First-principles data

| crystal | space group | case | functional | remark | substitutional energy [eV] |
|---|---|---|---|---|---|
| Ag₆ZnGa | P4/mmm, No. 123 | Cd_Ga, on 1 of 4 sublattice sites | LDA | doubtful: it includes the strain energy of another functional's geometry | -0.1 |
| Bi2CuO4 | I4/mmm | Au substituting for Cu, 1 in 5 | PET-MAD-S 1.6 (machine-learned potential) | - | 0.9 |
| Al₃BP₃As | Pmm2, No. 25 | Sb_As, on 1 of 4 sublattice sites | AM05 | doubtful: it includes the strain energy of another functional's geometry | 1.3 |
| SrRu₂GeAs | I4mm, No. 107 | Cu_Ru, on 1 of 10 sublattice sites | r2SCAN | - | 0.6 |
| beryllium telluride | F-43m, No. 216 | Cl_Te, on 1 of 27 sublattice sites | r2SCAN+D3(BJ)-ATM | doubtful | 1.3 |
| Rh₄GaAl₃ | P4/mmm, No. 123 | Au_Rh, on 1 of 16 sublattice sites | vdW-DF-C09 | doubtful: it includes the strain energy of another functional's geometry | 2.1 |
| MgCd5S4Te2 | Cm | Au substituting for Cd (site 3 of 5), 1 in 15 | TM | doubtful: it includes the strain energy of another functional's geometry | 1.8 |
| Hg7Se2Te5 | P1 | Sb substituting for Hg (site 5 of 7), 1 in 14 | BEEF-vdW | doubtful: it includes the strain energy of another functional's geometry | 0.7 |
| CaHfCu₄Al₂ | P-6m2, No. 187 | W_Hf, on 1 of 4 sublattice sites | r2SCAN | - | 2.2 |
| Ti₅VC₂N₄ | Cm, No. 8 | Hf_Ti (site 4 of 5), on 1 of 15 sublattice sites | LDA | doubtful: it includes the strain energy of another functional's geometry | 0.1 |
| Hf₂CN | I4₁/amd, No. 141 | P_N, on 1 of 8 sublattice sites | r2SCAN | doubtful | 3.2 |
| InFeB₂O₆ | R-3, No. 148 | Zn_In, on 1 of 4 sublattice sites | r2SCAN+rVV10 | not the ground state | 2.4 |
| MgCu2SiSe4 | Pmn21 | In substituting for Si, 1 in 4 | r2SCAN | - | 0.0 |
| As2Se5 | Fdd2 | I substituting for Se (next to 1 As and 1 Se), 1 in 20 | HSE06 | doubtful: it includes the strain energy of another functional's geometry | 1.0 |
| NbW₃S₆Se₂ | Imm2, No. 44 | substitutional vanadium on the W site (next to 6 S), on 1 of 6 sublattice sites | TPSS | doubtful: it includes the strain energy of another functional's geometry | -0.2 |
| Ba₂LaRhO₆ | Fm-3m, No. 225 | S_O, on 1 of 18 sublattice sites | PBEsol | - | 2.6 |
| YAu₃ | Pmmn, No. 59 | Zn_Au (site 1 of 2), on 1 of 24 sublattice sites | r2SCAN+SOC | doubtful: it includes the strain energy of another functional's geometry | 0.3 |
| MgGa₂Se₂Te₂ | C2, No. 5 | Li_Mg, on 1 of 5 sublattice sites | HSE06 | doubtful: it includes the strain energy of another functional's geometry | 1.2 |
| MgPb₂Sn₂S₅ | R3m, No. 160 | Se_S (site 3 of 5), on 1 of 15 sublattice sites | PBEsol | - | 0.2 |
| LaAg₉Zn₃ | P-1, No. 2 | Pb_Ag (10-fold site), on 1 of 18 sublattice sites | r2SCAN | - | 0.4 |
| C15 ZrMo₂ | - | Ta_Zr, on 1 of 8 sublattice sites | PET-OMat-S (machine-learned potential) | - | 0.4 |
| LaPt₄Zn₆ | P-6m2, No. 187 | Au_Zn (11-fold site), on 1 of 18 sublattice sites | HSE06 | doubtful: it includes the strain energy of another functional's geometry | 0.8 |
| Mg₂SiTe₄ | I-42m, No. 121 | Ga_Si, on 1 of 8 sublattice sites | optB88-vdW | doubtful: it includes the strain energy of another functional's geometry | 0.0 |
| β-zirconium monosilicide | Cmcm, No. 63 | Ni_Si, on 1 of 12 sublattice sites | PBEsol | - | 0.9 |
| PtSi₃As₂ | P1, No. 1 | Pd_Pt (site 2 of 2), on 1 of 6 sublattice sites | PET-OMAD-S (machine-learned potential) | - | 0.8 |
| triclinic CaGe₂O₅ | - | H_O (site 1 of 5), on 1 of 20 sublattice sites | r2SCAN | - | 4.5 |
| geikielite (magnesium titanate) | - | Ca_Mg, on 1 of 14 sublattice sites | r2SCAN+SOC | - | -0.3 |
| rock-salt PbTe | Fm-3m | Nb substituting for Pb, 1 in 16 | r2SCAN+rVV10 | doubtful | 1.7 |
| magnesium orthovanadate | Cmce, No. 64 | Ge_Mg (site 1 of 2), on 1 of 6 sublattice sites | r2SCAN | doubtful: it includes the strain energy of another functional's geometry | 5.1 |
| TaRh2Zn | I4/mmm | Pt substituting for Rh, 1 in 16 | r2SCAN | - | -0.1 |
| SrRuCoAs2 | I-4m2 | K substituting for Sr, 1 in 5 | AM05 | doubtful: it includes the strain energy of another functional's geometry | 1.3 |
| Y₂Zn₂In | P4/mbm, No. 127 | Lu_Y, on 1 of 12 sublattice sites | HSE06 | - | 0.2 |